Within r2SCAN, SrNiIn₄ [Cmcm, No. 63] is found to have a Δa/a0 in percent at a ΔV/V0 of 1% of 0.26, a percentage b-axis strain at 1% volumetric strain of 0.38 and a percentage change in lattice constant c for a volume change of 1% of 0.35. Within r2SCAN, CaO₂ [Pna2₁, No. 33] is found to have a Δa/a0 in percent at a ΔV/V0 of 1% of 0.33, a percentage b-axis strain at 1% volumetric strain of 0.33 and a percentage change in lattice constant c for a volume change of 1% of 0.34. Ba₄B₂ON₄ [Cmce, No. 64] was studied in r2SCAN, where its Δa/a0 in percent at a ΔV/V0 of 1% equals 0.30, its percentage b-axis strain at 1% volumetric strain equals 0.35 and its percentage change in lattice constant c for a volume change of 1% equals 0.35. CoTi2Se4 [C2/m] was studied in r2SCAN, where its Δa/a0 in percent at a ΔV/V0 of 1% equals 0.38, its percentage b-axis strain at 1% volumetric strain equals 0.29 and its percentage change in lattice constant c for a volume change of 1% equals 0.36. Within r2SCAN, Zn3BeSe4 [I-42m] is found to have a Δa/a0 in percent at a ΔV/V0 of 1% of 0.33 and a percentage change in lattice constant c for a volume change of 1% of 0.33. Within r2SCAN, Ca₂PN₃ [Cmce, No. 64] is found to have a Δa/a0 in percent at a ΔV/V0 of 1% of 0.31, a percentage b-axis strain at 1% volumetric strain of 0.41 and a percentage change in lattice constant c for a volume change of 1% of 0.28. TaSe₃ [P2₁/m, No. 11] was studied in r²SCAN+rVV10, where its Δa/a0 in percent at a ΔV/V0 of 1% equals 0.46, its percentage b-axis strain at 1% volumetric strain equals 0.16 and its percentage change in lattice constant c for a volume change of 1% equals 0.56. Y₂C electride was studied in r²SCAN+rVV10, where its Δa/a0 in percent at a ΔV/V0 of 1% equals 0.27 and its percentage change in lattice constant c for a volume change of 1% equals 0.46.